We ran r2SCAN ΔSCF on r2SCAN+rVV10 geometries on a Cl atom (bonded to Si; accepting 2 H bonds from O; one of 2 alike) of intact adsorbed SiCl4 on AlN(0001) slab with a mixed top termination of 75% Al–OH and 25% Al–H$_2$O (coverage = 1.00/nm2) (remark: not checked against measurements; the slab has an unscreened polarization field; the surface is metastable, as it has a lower form; partly dissociated, with a bond stretched by over 18%; a bond of the surface opens) and found that its core-level Cl 2p3/2 binding-energy shift (relative to Cl bonded to Si in gaseous SiCl4) is -3.40 eV, its initial-state part of the Cl 2p3/2 shift (relative to Cl bonded to Si in gaseous SiCl4) is -2.00 eV and its final-state (screening) part of the Cl 2p3/2 shift (relative to Cl bonded to Si in gaseous SiCl4) is -1.40 eV.
When the band of the symmetric Si-C stretch of CH3 bonded to Si (mixed with the symmetric Si-O stretch of O bonded to two Si; one mode per cell) at the reacting site before the step O-SiMe3* + BCl3 → O-BCl2* + SiMe3Cl (earlier: SiMe3(NMe2) binds at O-H and loses NMe2 as HNMe2) on low-cristobalite SiO$_2$(101) (single-silanol coverage: 4.9 nm⁻²) (1.6 nm² surface cell) is calculated with r2SCAN+rVV10, the mean length of the stretching bonds is 1.860 Å and the Cartesian force constant between the bond's two atoms (along the bond) is 15.3 eV/Å².
When a Li substitutional on Ga neighboring a Si substitutional on Ga in hexagonal gallium nitride (charge +1, spin 1, about C1 symmetry, nucleus: Si with 4 N at 1.73 to 1.80 Å, part of the defect, 3.87 Å from the atom with the most spin) is calculated with hybrid DFT (HSE06) (remark: the isotropic part lacks core polarization), the isotropic ²⁹Si hyperfine coupling a is 1.03 MHz and the axial ²⁹Si hyperfine coupling b (A∥ = a + 2b) is -0.18 MHz.
We ran HSE06//r2SCAN+rVV10 on the removal of one surface atom as Ga(g) on GaAs(110) + 8.9 O/nm² (adsorbed on the bare surface) (1.35 nm² supercell) (remark: not checked against measurements; a rebuilt layer, which a real surface needn't reach; an upper bound) and found that its removal energy (at the easiest site found, with any ligands taken from the surface) is 5.45 eV.
When gaseous YCp2(SiH3) (name: bis(cyclopentadienyl)(silyl)yttrium) is calculated with ωB97M-V//ωB97X-D3(BJ), the Y 4d share of the extra electron's orbital in the relaxed anion is 46 %, the Y 5s share of the extra electron's orbital in the relaxed anion is 24 %, the C 2p share of the extra electron's orbital in the relaxed anion is 11 %, the share of the extra electron's orbital in the relaxed anion that lies outside the free atoms' occupied shells is 17 % and the root-mean-square radius of the extra electron's orbital in the relaxed anion is 2.5 Å.
We ran ωB97X-D3(BJ) on In(C$_2$H$_5$)Cl$_2$ + Zn(C$_2$H$_5$)$_2$ → In(C$_2$H$_5$)$_2$Cl + Zn(C$_2$H$_5$)Cl (gas-phase ligand exchange) and found that its In-Cl distance (reacting bond in the first reactant) is 2.31 Å, its In-Cl Mayer bond order (reacting bond in the first reactant) is 1.00, its Hirshfeld charge on the In in the first reactant is 0.62 e, its Zn-C distance (reacting bond in the second reactant) is 1.96 Å, its Zn-C Mayer bond order (reacting bond in the second reactant) is 0.97 and its Hirshfeld charge on the Zn in the second reactant is 0.48 e.
When the reaction H2O2* → 2 OH* on Mo(110) precovered with 2.3 (EtCp) per nm² (1.75 nm² cell) is calculated with optB88-vdW//rev-vdW-DF2 (remark: not checked against measurements; an adsorbed state may be short-lived), the reaction energy (each species adsorbed separately) is -5.30 eV.
We ran DFT (r2SCAN) on an In atom (bonded to 6 O; 3.59 Å from the defect) at interstitial H (charge -1; as H on metal; nearest metals In at 1.9 Å, In at 1.9 Å, In at 3.2 Å, In at 3.2 Å and In at 3.5 Å) in a-In-Zn-O (cation ratio In:Zn = 5:1) (remark: not checked against measurements; a learned potential made the glass; usually not the lowest form at this charge; includes a lasting rearrangement of the glass; without the cell's charged background, about 0.2 eV higher per unit of positive charge; with the core hole its sign may differ) and found that its initial-state In 1s binding-energy shift (relative to its element's mean in the defect-free film) is -0.33 eV and its initial-state In 1s binding-energy shift (relative to the same atom without the defect) is -0.18 eV.
When an O atom (bonded to 1 In and 2 Ga; 2.46 Å from the defect) at an O vacancy holding two H (charge 0; as two H on metals; the missing O was bonded to 2 In, 1 Ga and 1 Zn; nearest metals In at 2.0 Å, In at 2.2 Å, Ga at 2.3 Å, Zn at 2.8 Å and Ga at 3.3 Å) in amorphous In-Ga-Zn-O (In:Ga:Zn = 3:1:2) is calculated with LAK on r2SCAN geometries (remark: such values missed their lab check; a learned potential made the glass; includes a lasting rearrangement of the glass), the quadrupole coupling C_Q of ¹⁷O is 3.42 MHz.
We ran hybrid DFT (HSE06) on interstitial W in InAl3As4 (space group P-43m) (an ordered alloy) (remark: a lower state may be missing; this method missed its lab check) and found that its lowest stable charge is 0.00 e.
When Cr in an interstitial position in hafnium nitride (space group Fm$\bar{3}$m, cubic) is calculated with DFT (r2SCAN), the Bader charge of Cr is 0.46 e, the magnetic moment of Cr is 0 μB, the relaxation volume is 18.5 Å³, the shortest Cr-N distance is 1.94 Å and the shortest Cr-Hf distance is 2.09 Å.
When a Hf substitutional on Ir in IrAl (space group Pm$\bar{3}$m, cubic) is calculated with DFT (r2SCAN), the Bader charge of Hf is 1.18 e, the magnetic moment of Hf is 0.48 μB, the relaxation volume is 10.0 Å³, the shortest Hf-Al distance is 2.71 Å and the shortest Hf-Ir distance is 2.96 Å.
When Zn$_2$SnO$_4$ (P$_{4122}$) with Ga at 3.1×10²¹ cm⁻³ on 12.5% of Zn sites (ordered array of neutral impurities, 6 nearest-neighbor O, pure host's r2SCAN lattice, local symmetry 2, spin-orbit coupling neglected) is calculated with LAK on r2SCAN geometries (remark: not checked against measurements; another form is close in energy, and other methods may prefer it), the Fermi level above the conduction band edge (undoped host with as many electrons in rigid bands) is 1.902 eV and the density of states at the Fermi level (undoped host with as many electrons in rigid bands) is 3.5e+21 per eV per cm³.
When a Ti-site vacancy in tetragonal strontium titanate (net magnetization 0 μB (q = -2), 1 μB (q = -3), metastable geometry for q = -2) is calculated with hybrid DFT (HSE06) (remark: one charge is never the lowest (negative U); one vibration describes it poorly; depends on the cell's size; may include a distortion of the host itself; from an extrapolated curve; such barriers missed their lab check, and real ones can be far lower), the classical capture barrier from the configuration-coordinate curves (electron capture at charge -2) is 0.40 eV, the Marcus capture barrier (electron capture at charge -2) is 0.25 eV and the Marcus capture barrier (hole capture at charge -3) is 0.33 eV.
When the reaction OMe* → O* + CH3* (ligand's decomposition on a metal; following MeOH → OMe* + H) on bare Ir(111) (1.02 nm² cell) is calculated with r2SCAN+rVV10, the Bader charge of the reacting C atom at the transition state is 0.06 e and the Bader charge of the reacting O atom at the transition state is -0.82 e.
When an O atom (neighbours Ga at 1.84 Å (which has 3 O), Ga at 1.84 Å (4 O), Zn at 2.03 Å (4 O); 3.35 Å from the defect) at an O vacancy holding one H (charge 0; as H on metal; the missing O was bonded to 3 Ga; nearest metals Ga at 1.6 Å, Ga at 2.0 Å, Ga at 2.1 Å, Zn at 3.2 Å and Zn at 3.3 Å) in amorphous Ga-Zn oxide (Ga:Zn = 1:1) is calculated with HSE06 on r2SCAN geometries (remark: a learned potential made the glass; it may ionize in a larger cell; this form is never the stable one in HSE06), the net s spin on the atom (in its PAW sphere) is 0.008 electrons and the net p spin on the atom (in its PAW sphere) is 0.055 electrons.
When an extra Mg atom in amorphous TaB2 (relaxed from the largest voids, mean over sites) is calculated with RPBE on r2SCAN geometries (remark: not checked against measurements; a learned potential made the glass), the solution energy (against bulk Mg) is 1.36 eV.
We ran transition-state theory on RPBE with r2SCAN+rVV10's prefactor on a single Al atom adsorbed at the B step edge (triangular microfacet) of Mg(0001) (remark: the same calculation in r2SCAN+rVV10 missed its lab check on barriers; the adatom is metastable, as it's lower once it enters or rearranges the surface; only a scale, as the barrier is under 3 kT) and found that its rate per path of hopping on the terrace (25 °C) is 1.3e+12 s⁻¹, its rate per path of hopping on the terrace (100 °C) is 1.5e+12 s⁻¹, its rate per path of hopping on the terrace (250 °C) is 1.6e+12 s⁻¹ and its rate per path of hopping on the terrace (400 °C) is 1.7e+12 s⁻¹.
When oxygen in-diffusion at the N-terminated ε-TaN(10$\bar{1}$1) surface (O_ads → O_sub for the weakest-bound of 4 adatoms per cell (4.8 atoms nm⁻²), minimum-energy sites, subsurface site taken within the first 2.15 Å, coadsorbates staying on the surface) is calculated with rev-vdW-DF2 + harmonic transition-state theory (remark: not checked against measurements; the saddle leads to a state with a displaced host atom; the saddle leads to a state with another adatom moved), the log10 of the rate constant in s⁻¹ (200 °C) is -21.7, the log10 of the rate constant in s⁻¹ (300 °C) is -15.7 and the log10 of the rate constant in s⁻¹ (400 °C) is -11.4.
We ran hybrid DFT (HSE06) on amorphous InGaZnO$_4$ (quenching rate = 270 K/ps) with one O atom replaced by Cl (mean value over the sites) (remark: a learned potential made the glass; not checked against measurements; some of its traps are shallow in r2SCAN, and may ionise in a larger cell) and found that its transition level below conduction band (+1/-1) is -0.52 eV.
When C on O's site next to Si on Hf's site in monoclinic HfO2 (space group P21/c) (on the O site with 3 Hf neighbours at a mean 2.08 Å, net spin 1 μB at charge +3 and 0 μB at charge +2) is calculated with DD-r2SCAN (remark: it has rearranged away from the named sites; the host also self-traps holes; such values missed their lab check), the vertical emission energy if radiative (hole capture at charge +2) is 1.65 eV and the vertical photoionization energy (hole release from charge +3) is 4.62 eV.
When the reaction AlH(CH$_3$)$_2$* → Al(CH$_3$)$_2$* + H* on Al-terminated RuAl(100) precovered with 2.5 (EtCp) per nm² (supercell area of 1.61 nm²) is calculated with harmonic transition-state theory on rev-vdW-DF2 (remark: this method missed its lab check on clean surfaces' barriers; the layer rearranges into a higher form than its reference, and a lower one may exist; an adsorbed state may be short-lived; the search may have missed a lower arrangement of the layer), the log10 of the backward rate constant in s⁻¹ (300 °C, per site at unit coverages) is 9.0.
We ran DFT (r2SCAN) on cleavage fracture on a (0001) plane decorated with Cu_Ru substitutional defects in ruthenium (space group P6$_3$/mmc, hexagonal) (7.9 Cu atoms/nm² (1 per 2 primitive surface cells), charge-neutral supercell, cleaved between atomic layers 2.13 Å apart) (remark: r2SCAN probably overstates the clean faces' magnetism) and found that its largest atomic magnetic moment (rigidly separated, far apart) is 0.93 μB.
When an In atom (bonded to 5 O at 2.06 to 2.18 Å) in amorphous In-Ga oxide (In:Ga = 1:1) (defect-free, quenched sample 6) is calculated with HSE06 on r2SCAN geometries (remark: such values missed their lab check, which had only other elements; a learned potential made the glass), the quadrupole coupling C_Q of ¹¹⁵In is 440 MHz.